Calculated properties

rhombohedral intermetallic BaPd₂Au (101̄0) surface [R3̄m], 8.0 Å thick film by MS-B86bl -> calculated band gap 0.0 eV
orthorhombic intermetallic YCu₃Ga₂ [Cmmm], Zn replacing Cu (Zn_{Cu}) (8-fold site), sublattice concentration 1/18 by vdW-DF-C09 -> density of states within about 0.4 eV of the Fermi level 0.354 states/eV per atom
orthorhombic Ag₂SeO₄ (silver selenate) [Fddd], Li replacing Ag (Li_{Ag}), sublattice concentration 1/8 by optB88-vdW (remark: doubtful: it includes the strain energy of another functional's geometry) -> substitution energy -3.3 eV
Nb2WMo4 [Fmm2], (100) surface, 6.3 Å film by HSE (remark: doubtful: it includes the strain energy of another functional's geometry) -> surface energy 3.6 J/m²
monoclinic PbTiO₃ (lead titanium oxide) [P2₁/m], neutral Pb monovacancy (V_{Pb}), 30-site supercell, all Δμ = 0 relative to the elemental phases by GGA-PBEsol (remark: doubtful: it relaxed to a cell whose proportions differ from the given one's by over 8%) -> formation energy 4.1 eV
tetragonal intermetallic Au₁₂CuIn₃ [P4/mmm], Pb replacing In (Pb_{In}) (site 1 of 2), sublattice concentration 1/6 by r2SCAN+SOC (remark: doubtful: it includes the strain energy of another functional's geometry) -> substitution energy 1.2 eV
monoclinic Zr₂TiGeO₈ [C2/m], neutral O monovacancy (V_{O}) (next to 1 Ge, 1 Ti and 1 Zr), 36-site supercell by HSE -> mean outward shift of the defect site's first shell of neighbours 0.163 Å, largest shift of a host atom 0.395 Å
Cd2Al8Sb2AsP5Se2 [Pm] by PET-OMAD-S (machine-learned potential) -> bulk modulus 66 GPa
full-Heusler MgPd₂Sb (110) surface, 9.1 Å thick film by HSE03+SOC -> work function 4.3 eV
tetragonal SnS₂ (tin(IV) sulfide) [I4₁/amd], C replacing S (C_{S}), sublattice concentration 1/16 by GGA-PBEsol -> substitution energy 5.2 eV
VNi3 [Pmmn], (100) surface, 4.0 Å film by HSE -> work function 5.0 eV
tetragonal intermetallic Sc₃PdNi₂ (110) surface [P4/mmm], 8.9 Å thick film by PET-OMat-S (machine-learned potential) -> surface energy 1.1 J/m²
trigonal PbClI [P3m1], 2D form, 1-layer-thick film by HSE12 (remark: doubtful) -> electron affinity 3.5 eV
rhombohedral MnNiF₆ (manganese nickel fluoride) [R3̄], Sn replacing Mn (Sn_{Mn}), sublattice concentration 1/4 by PBEsol+SOC -> net spin moment of the cell 16.99 μB, largest spin moment on one atom 2.783 μB, largest orbital moment on one atom, in size 0.165 μB
rhombohedral Co₃TeO₆ (tricobalt tellurate) [R3], Al replacing Co (Al_{Co}) (site 3 of 3), sublattice concentration 1/12 by PBEsol+DMFT (remark: not the ground state) -> largest lasting moment of a d shell in the paramagnet 2.852 μB, largest instantaneous moment of a d shell 2.885 μB
cubic intermetallic AuZn [P2₁3], neutral Au monovacancy (V_{Au}), 32-site supercell by HSE -> density of states within about 0.4 eV of the Fermi level 0.248 states/eV per atom
monoclinic TiMoSe₄ (titanium molybdenum selenide) [Cm] by rVV10 -> volume 22 Å³ per atom
chalcopyrite magnesium germanium phosphide, Si replacing Mg (Si_{Mg}), sublattice concentration 1/8 by LDA (remark: doubtful: it includes the strain energy of another functional's geometry) -> substitution energy 2.0 eV
tetragonal intermetallic YPt₆Ga [P4/mmm], neutral Pt monovacancy (V_{Pt}) (next to 8 Pt and 4 Y), 32-site supercell, all Δμ = 0 relative to the elemental phases by r2SCAN+SOC (remark: doubtful: it includes the strain energy of another functional's geometry) -> formation energy 1.4 eV
IrCo7 [Fm-3m] by r²SCAN -> density of states within about 0.4 eV of the Fermi level 0.761 states/eV per atom, spin polarisation near the Fermi level -64.34 %, largest spin moment on one atom 1.996 μB
rhombohedral ScVCr₂O₆ (scandium vanadium chromium oxide) [R3], Ni replacing Cr (Ni_{Cr}) (site 1 of 2), sublattice concentration 1/8 by GGA-PBEsol -> substitution energy 2.4 eV
SrZnSi [P63/mmc], (11-20) surface, 8.5 Å film by r2SCAN+D3(BJ) -> surface energy 1.2 J/m²
tetragonal HfCrN (hafnium chromium nitride) [P4/nmm], Ni replacing Cr (Ni_{Cr}), sublattice concentration 1/8 by LDA (remark: doubtful) -> density of states within about 0.4 eV of the Fermi level 0.562 states/eV per atom, spin polarisation near the Fermi level -3.25 %, net spin moment of the cell 1.24 μB, largest spin moment on one atom 0.680 μB
monoclinic intermetallic Sc₃Ru₂Co [C2/m] by r²SCAN -> lattice constant a 4.477 Å, lattice constant b 13.40 Å, lattice constant c 3.171 Å
tetragonal ordered HgSe₀.₅Te₀.₅ [P4̄m2] by r²SCAN -> lattice constant a 4.527 Å, lattice constant c 12.66 Å, density 7.775 g/cm³, mean distance to the nearest neighbour 2.747 Å, shortest distance between two atoms 2.697 Å
intermetallic ScPt₂In, film, in (110) orientation,, roughly 9 Å in thickness, outermost In sites occupied by Mg by GGA-PBEsol -> mean distance to the nearest neighbour 2.702 Å, height between the outermost atoms 7.243 Å, distance from a replaced site to the nearest atom of the rest of the film 2.769 Å
tetragonal ordered HgS₀.₅Se₀.₅ (110) surface [I4̄2d], 6.4 Å thick film by r2SCAN+rVV10 -> electron affinity 4.6 eV
Pt2CuZn [I4/mmm] by PET-MAD-S 1.6 (machine-learned potential) -> shear modulus (Hill average) 63.15 GPa, Young's modulus (Hill average) 170.3 GPa, elastic constant C11 267.7 GPa, elastic constant C12 135.6 GPa, elastic constant C13 168.9 GPa, elastic constant C33 208.8 GPa
hexagonal intermetallic IrCo₃ (112̄0) surface [P6̄m2], 5.2 Å thick film by GGA-PBEsol -> calculated band gap 0.0 eV
hexagonal intermetallic BaZnPb [P6₃/mmc], Cu replacing Zn (Cu_{Zn}), sublattice concentration 1/8 by optB88-vdW (remark: doubtful: it includes the strain energy of another functional's geometry) -> substitution energy 0.7 eV
Sn3ZnO4 [Pm] by rVV10 -> mean electron effective mass 0.36 electron masses
orthorhombic Hf₄BN₂ [Cmcm], P replacing N (P_{N}), sublattice concentration 1/12 by HSE -> substitution energy 2.4 eV